Simulation summary

With harmonic transition-state theory on r²SCAN+rVV10//rev-vdW-DF2, we obtain for the reaction ScCp2Cl* → ScCp2* + Cl* on Al/Sc-terminated Al3Sc(111) precovered with 15.3 Al per nm² (A = 2.03 nm²) (remark: the same calculation in rev-vdW-DF2 missed its lab check on clean surfaces' barriers; the surface itself rearranges; the layer rearranges into a higher form than its reference, and a lower one may exist; only an estimate, as no saddle converged; may be too fast, as any rise to the separated fragments isn't counted) a log10 of the forward rate constant in s⁻¹ (200 °C) of 4.1, a log10 of the forward rate constant in s⁻¹ (300 °C) of 5.6, a log10 of the forward rate constant in s⁻¹ (400 °C) of 6.6 and a log10 of the reaction probability per collision from the gas (300 °C) of 0.0. With harmonic transition-state theory on RPBE//rev-vdW-DF2, we obtain for the reaction Ru(chd)(CO)3* + O* → Ru(cyclo[CH2CHCHCHCHCH])(CO)3* + OH* on Ru(10-15) precovered with 5.9 O per nm² (1.69 nm² cell, chd: 1,3-cyclohexadiene) (remark: a ligand is bound by another atom than usual; the layer rearranges into a higher form than its reference, and a lower one may exist; an adsorbed state may be short-lived; the search may have missed a lower arrangement of the layer; may be too fast, as any rise to the separated fragments isn't counted) a log10 of the forward rate constant in s⁻¹ (200 °C, per site at unit coverages) of -2.0, a log10 of the forward rate constant in s⁻¹ (300 °C, per site at unit coverages) of 0.6 and a log10 of the forward rate constant in s⁻¹ (400 °C, per site at unit coverages) of 2.4. Calculations on H atom transfer from adsorbed AlH(CH₂CHCH₂) to the Al-terminated NiAl(100) surface, leaving Al(CH₂CHCH₂)* with harmonic transition-state theory on rev-vdW-DF2 (remark: this method missed its lab check on barriers) yield a log10 of the forward rate constant in s⁻¹ (200 °C) of 9.4, a log10 of the forward rate constant in s⁻¹ (300 °C) of 10.2, a log10 of the forward rate constant in s⁻¹ (400 °C) of 10.7 and a log10 of the backward rate constant in s⁻¹ (300 °C, per site at unit coverages) of 8.4. Calculations on the reaction Ir(EtCp)(chd)* + O* → Ir(chd)* + cyclo[C(CH2CH3)(O)CHCHCHCH]* on Ir(111) precovered with 5.0 O per nm² (1.61 nm² cell, chd: 1,3-cyclohexadiene) with harmonic transition-state theory on r²SCAN+rVV10//rev-vdW-DF2 (remark: the same calculation in rev-vdW-DF2 missed its lab check on clean surfaces' barriers; an adsorbed state may be short-lived; the path may rise further; only an estimate, as no saddle converged; may be too fast, as any rise to the separated fragments isn't counted) yield a log10 of the forward rate constant in s⁻¹ (200 °C, per site at unit coverages) of 1.2, a log10 of the forward rate constant in s⁻¹ (300 °C, per site at unit coverages) of 3.0 and a log10 of the forward rate constant in s⁻¹ (400 °C, per site at unit coverages) of 4.3. With harmonic transition-state theory on r²SCAN+rVV10//rev-vdW-DF2, we obtain for the reaction SiBr2I* → SiBrI* + Br* on Sc/Si-terminated ScSi(010) (axes c < a < b) (remark: the same calculation in rev-vdW-DF2 missed its lab check on barriers; further bonds break past the saddle) a log10 of the forward rate constant in s⁻¹ (200 °C) of 11.9, a log10 of the forward rate constant in s⁻¹ (300 °C) of 12.0, a log10 of the forward rate constant in s⁻¹ (400 °C) of 12.1 and a log10 of the backward rate constant in s⁻¹ (300 °C, per site at unit coverages) of 1.9. Calculations on HCOOH* → HCOO* + H* on Mo(110) precovered with 7.1 CO/nm² (A = 1.12 nm²) with harmonic transition-state theory on rev-vdW-DF2 (remark: this method missed its lab check on clean surfaces' barriers; the layer rearranges into a higher form than its reference, and a lower one may exist) yield a log10 of the forward rate constant in s⁻¹ (200 °C) of 8.1, a log10 of the forward rate constant in s⁻¹ (300 °C) of 9.0, a log10 of the forward rate constant in s⁻¹ (400 °C) of 9.6 and a log10 of the backward rate constant in s⁻¹ (300 °C, per site at unit coverages) of 1.0. With harmonic transition-state theory on rev-vdW-DF2, we obtain for the surface reaction Rh(acac)(CO)₂* -> Rh(CO)₂* + acac* on the (111) surface of Rh precovered with 5.1 C₂H₅ per nm² (1.57 nm² cell, acac: acetylacetonate) (remark: this method missed its lab check on clean surfaces' barriers; the barrier may be too high, as the path starts above the reactants' lowest state; a lower path may have been missed; may be too fast, as any rise to the separated fragments isn't counted) a log10 of the forward rate constant in s⁻¹ (200 °C) of -11.5, a log10 of the forward rate constant in s⁻¹ (300 °C) of -7.4, a log10 of the forward rate constant in s⁻¹ (400 °C) of -4.5 and a log10 of the reaction probability per collision from the gas (300 °C, if the layer doesn't block it) of -12.9. Calculations on the reaction Ti(CH3CH(CH3)O)2* → Ti(CH3CH(CH3)O)(CH3C(CH3)O)* + H* on Si/Ti-terminated Ti5Si3(0001) with harmonic transition-state theory on optB88-vdW//rev-vdW-DF2 (remark: the same calculation in rev-vdW-DF2 missed its lab check on barriers; the program warned about an electronic state) yield a log10 of the forward rate constant in s⁻¹ (200 °C) of 10.1, a log10 of the forward rate constant in s⁻¹ (300 °C) of 10.5, a log10 of the forward rate constant in s⁻¹ (400 °C) of 10.9 and a log10 of the backward rate constant in s⁻¹ (300 °C, per site at unit coverages) of 0.8. With harmonic transition-state theory on RPBE//rev-vdW-DF2, we obtain for the reaction SiHCl3* → SiCl3* + H* on Ni/Si-terminated NiSi(111) precovered with 1.9 acac per nm² (1.54 nm² cell, acac: acetylacetonate) (remark: may be too fast, as any rise to the separated fragments isn't counted; the reactant is unbound in this method, so this means little) a log10 of the forward rate constant in s⁻¹ (200 °C) of 2.4, a log10 of the forward rate constant in s⁻¹ (300 °C) of 4.0 and a log10 of the forward rate constant in s⁻¹ (400 °C) of 5.2. Calculations on CH₂OH* → HCHO* + H* on Si-terminated HfSi(210) (b < c < a) with harmonic transition-state theory on rev-vdW-DF2 (remark: this method missed its lab check on barriers) yield a log10 of the forward rate constant in s⁻¹ (200 °C) of 8.5, a log10 of the forward rate constant in s⁻¹ (300 °C) of 9.2, a log10 of the forward rate constant in s⁻¹ (400 °C) of 9.7 and a log10 of the backward rate constant in s⁻¹ (300 °C, per site at unit coverages) of 1.4. With harmonic transition-state theory on RPBE//rev-vdW-DF2, we obtain for H₂O_ads + Cl_ads → HCl_ads + OH_ads on mixed Al/Cu-terminated θ-CuAl₂(101) a log10 of the forward rate constant in s⁻¹ (200 °C, per site at unit coverages) of 7.1, a log10 of the forward rate constant in s⁻¹ (300 °C, per site at unit coverages) of 8.1, a log10 of the forward rate constant in s⁻¹ (400 °C, per site at unit coverages) of 8.8 and a log10 of the backward rate constant in s⁻¹ (300 °C, per site at unit coverages) of 11.8. With harmonic transition-state theory on optB88-vdW//rev-vdW-DF2, we obtain for the surface dissociation step AlH₂Cl* + * → AlH₂* + Cl* on Al/Ru-terminated RuAl(110) (remark: the same calculation in rev-vdW-DF2 missed its lab check on barriers) a log10 of the forward rate constant in s⁻¹ (200 °C) of 1.8, a log10 of the forward rate constant in s⁻¹ (300 °C) of 3.6, a log10 of the forward rate constant in s⁻¹ (400 °C) of 4.9, a log10 of the backward rate constant in s⁻¹ (300 °C, per site at unit coverages) of 10.9 and a log10 of the reaction probability per collision from the gas (300 °C) of 0.0. Calculations on the reaction IrCl3* + H* → IrCl2* + HCl* on Si-terminated IrSi(011) (axes b < a < c) precovered with 12.7 H per nm² (A = 1.57 nm²) with harmonic transition-state theory on optB88-vdW//rev-vdW-DF2 (remark: the same calculation in rev-vdW-DF2 missed its lab check on clean surfaces' barriers; it may split as it lands; the layer rearranges into a higher form than its reference, and a lower one may exist; a lower path may have been missed; may be too fast, as any rise to the separated fragments isn't counted) yield a log10 of the forward rate constant in s⁻¹ (200 °C, per site at unit coverages) of 2.8, a log10 of the forward rate constant in s⁻¹ (300 °C, per site at unit coverages) of 4.7 and a log10 of the forward rate constant in s⁻¹ (400 °C, per site at unit coverages) of 6.1. With harmonic transition-state theory on RPBE//rev-vdW-DF2, we obtain for N atom transfer from adsorbed CH₃N to the Al-terminated Ni₂Al₃(10-11) surface, leaving CH₃* a log10 of the forward rate constant in s⁻¹ (200 °C) of -1.0, a log10 of the forward rate constant in s⁻¹ (300 °C) of 1.7, a log10 of the forward rate constant in s⁻¹ (400 °C) of 3.6 and a log10 of the backward rate constant in s⁻¹ (300 °C, per site at unit coverages) of -10.1. With harmonic transition-state theory on optB88-vdW//rev-vdW-DF2, we obtain for the surface dissociation step COOH* + * → CO₂* + H* on Hf/N-terminated HfN(100) (remark: the same calculation in rev-vdW-DF2 missed its lab check on barriers) a log10 of the forward rate constant in s⁻¹ (200 °C) of 3.6, a log10 of the forward rate constant in s⁻¹ (300 °C) of 5.2, a log10 of the forward rate constant in s⁻¹ (400 °C) of 6.3 and a log10 of the backward rate constant in s⁻¹ (300 °C, per site at unit coverages) of -2.1. With harmonic transition-state theory on rev-vdW-DF2, we obtain for the reaction Si₃H₈* → SiH₃SiH₂SiH₂* + H* on Si-terminated tetragonal WSi₂(112) precovered with 9.6 CO per nm² (A = 1.24 nm²) (remark: this method missed its lab check on clean surfaces' barriers; the surface itself rearranges; the layer rearranges into a lower form than its reference; the layer has a lower arrangement that the search missed; counts from the reactant's rearranged layer; the top may be too high, as its layer is in a higher form than the reactant's; the search may have missed a lower arrangement of the layer; may include a further rebuilding of the surface; the layer is metastable; only an estimate, as no saddle converged) a log10 of the forward rate constant in s⁻¹ (200 °C) of -2.4, a log10 of the forward rate constant in s⁻¹ (300 °C) of 0.2 and a log10 of the forward rate constant in s⁻¹ (400 °C) of 2.1.